First-principles data

According to PBE0-D3(BJ)//ωB97X-D3(BJ), the gas-phase dissociative ionization e⁻ + GeH2(NMe2)2 → GeH2(NMe2) + NMe2⁺ (rearranged) + 2 e⁻ (remark: not checked against measurements) has a thermochemical threshold energy at 0 K of 8.71 eV. According to r²SCAN-D4//ωB97X-D3(BJ), the gas-phase dissociative ionization e⁻ + TeH(OtBu) → TeH⁺ + OtBu + 2 e⁻ (remark: not checked against measurements) has a thermochemical threshold energy at 0 K of 10.98 eV. According to CCSD(T)//ωB97X-D3(BJ), the gas-phase dissociative ionization e⁻ + Mo(MeCp)(NO) → Mo(MeCp)⁺ + NO + 2 e⁻ (remark: not checked against measurements; some of this molecule's thresholds have a large triples correction; a ground state's spin is unsure; spin-contaminated) has a thermochemical threshold energy at 0 K of 9.23 eV. According to r²SCAN-D4//ωB97X-D3(BJ), the gas-phase dissociative ionization e⁻ + Se(OiPr)2 → Se(OiPr)⁺ + OiPr + 2 e⁻ (remark: not checked against measurements) has a thermochemical threshold energy at 0 K of 10.57 eV. At the PBE0-D3(BJ)//ωB97X-D3(BJ) level, the gas-phase dissociative electron attachment e⁻ + P(OH)(OiPr)2 → P(OH)(OiPr)⁻ (as loosely held pieces) + OiPr (remark: not checked against measurements; a ground state's spin is unsure) shows a thermochemical threshold energy at 0 K of 3.24 eV. At the PBE0-D3(BJ)//ωB97X-D3(BJ) level, the gas-phase dissociative electron attachment e⁻ + CrO2(OH)(OiPr) → CrO(OH)(OiPr)⁻ + O (remark: not checked against measurements; the double hybrid and the other functionals disagree) shows a thermochemical threshold energy at 0 K of 2.45 eV. According to PBE0-D3(BJ)//ωB97X-D3(BJ), the gas-phase dissociative ionization e⁻ + Y(NEtMe)2(OH) → Y(NEtMe)2 + OH⁺ + 2 e⁻ (remark: not checked against measurements) has a thermochemical threshold energy at 0 K of 18.16 eV. According to ωB97M-V//ωB97X-D3(BJ), the gas-phase dissociative electron attachment e⁻ + LaCl3(NMe3) → LaCl2(NMe3) + Cl⁻ (remark: not checked against measurements) has a thermochemical threshold energy at 0 K of 2.17 eV. According to CCSD(T)//ωB97X-D3(BJ), the gas-phase ion-pair formation e⁻ + GaCl2(NMe3) → GaCl(NMe3)⁺ + Cl⁻ + e⁻ (remark: not checked against measurements) has a thermochemical threshold energy at 0 K of 6.83 eV. At the B2GP-PLYP-D3(BJ)//ωB97X-D3(BJ) level, the gas-phase reaction e + Fe(CO)3(PF3) → CO⁺ + Fe(CO)2(PF3) + 2e (remark: not checked against measurements; the double hybrid and the other functionals disagree; a ground state's spin is unsure; spin-contaminated) shows a thermochemical threshold energy at 0 K of 16.68 eV. At the PBE0-D3(BJ)//ωB97X-D3(BJ) level, the gas-phase dissociative electron attachment e⁻ + SeH(OSiMe3) → SeH + OSiMe3⁻ (remark: not checked against measurements) shows a thermochemical threshold energy at 0 K of -0.15 eV. According to PBE0-D3(BJ)//ωB97X-D3(BJ), the gas-phase ion-pair formation e⁻ + SnCl2(NMe2) → SnCl2⁻ + NMe2⁺ (rearranged) + e⁻ (remark: not checked against measurements) has a thermochemical threshold energy at 0 K of 5.33 eV. At the B2GP-PLYP-D3(BJ)//ωB97X-D3(BJ) level, the gas-phase dissociative ionization e⁻ + HfCl(NMe2) → HfCl + NMe2⁺ (rearranged) + 2 e⁻ (remark: not checked against measurements; the spin-orbit correction may lower a closed shell slightly too much; spin-contaminated) shows a thermochemical threshold energy at 0 K of 9.98 eV. At the B2GP-PLYP-D3(BJ)//ωB97X-D3(BJ) level, the gas-phase dissociative ionization e⁻ + Mg(NMe2)(OH) → Mg(OH) + NMe2⁺ (rearranged) + 2 e⁻ (remark: not checked against measurements) shows a thermochemical threshold energy at 0 K of 8.57 eV. At the B2GP-PLYP-D3(BJ)//ωB97X-D3(BJ) level, the gas-phase dissociative electron attachment e⁻ + B(NH2)(NHtBu)2 → B(NHtBu)2 + NH2⁻ (remark: not checked against measurements) shows a thermochemical threshold energy at 0 K of 4.45 eV. According to PBE0-D3(BJ)//ωB97X-D3(BJ), the gas-phase dissociative ionization e⁻ + W(CO)4(py) → W(CO)4 + pyridine⁺ + 2 e⁻ (py: pyridine) (remark: not checked against measurements) has a thermochemical threshold energy at 0 K of 10.73 eV. At the CCSD(T)//ωB97X-D3(BJ) level, the gas-phase dissociative ionization e⁻ + SiMe3(tBu) → SiMe3 + tBu⁺ + 2 e⁻ (remark: not checked against measurements) shows a thermochemical threshold energy at 0 K of 10.40 eV. At the ωB97M-V//ωB97X-D3(BJ) level, the gas-phase ion-pair formation e⁻ + HfMe(NMe2)2 → HfMe(NMe2)⁻ + NMe2⁺ (rearranged) + e⁻ (remark: not checked against measurements) shows a thermochemical threshold energy at 0 K of 9.43 eV. At the ωB97M-V//ωB97X-D3(BJ) level, the gas-phase dissociative ionization e⁻ + SbCl3(PMe3) → SbCl3 + PMe3⁺ + 2 e⁻ (remark: not checked against measurements) shows a thermochemical threshold energy at 0 K of 8.35 eV. At the r²SCAN-D4//ωB97X-D3(BJ) level, the gas-phase ion-pair formation e⁻ + HfCl3(NMe2) → HfCl3⁻ + NMe2⁺ (rearranged) + e⁻ (remark: not checked against measurements) shows a thermochemical threshold energy at 0 K of 8.91 eV. At the r²SCAN-D4//ωB97X-D3(BJ) level, the gas-phase dissociative electron attachment e⁻ + Co(vtms)(CO)(NO) → Co(vtms)(CO)⁻ + NO (vtms: vinyltrimethylsilane) (remark: not checked against measurements; a ground state's spin is unsure) shows a thermochemical threshold energy at 0 K of 1.55 eV. At the r²SCAN-D4//ωB97X-D3(BJ) level, the gas-phase dissociative ionization e⁻ + BMe2(dmae) → BMe2⁺ + dmae + 2 e⁻ (dmae: 2-dimethylaminoethoxo) (remark: not checked against measurements) shows a thermochemical threshold energy at 0 K of 11.45 eV. At the ωB97M-V//ωB97X-D3(BJ) level, the gas-phase ion-pair formation e⁻ + Se(NH2)(OtBu) → Se(NH2)⁻ + OtBu⁺ (rearranged) + e⁻ (remark: not checked against measurements) shows a thermochemical threshold energy at 0 K of 6.76 eV. At the r²SCAN-D4//ωB97X-D3(BJ) level, the gas-phase dissociative ionization e⁻ + Hf(NH2)(NMe2)3 → Hf(NH2)(NMe2)2 + NMe2⁺ (rearranged) + 2 e⁻ (remark: not checked against measurements) shows a thermochemical threshold energy at 0 K of 9.79 eV.